Simulation summary

r2SCAN+rVV10 gives a single W adatom on Al(111) with Cu in a quarter of its top layer (remark: the added element's arrangement is assumed) a shortest distance to an Al atom at the transition state of the lowest-barrier hop of 2.45 Å, an adatom z coordinate at the saddle point of the easiest hop, with the clean surface's topmost atom at z = 0 of 1.62 Å and a magnitude of the Hirshfeld atomic spin population N↑ − N↓ of the adatom at the easiest hop's saddle point of 2.50 μB.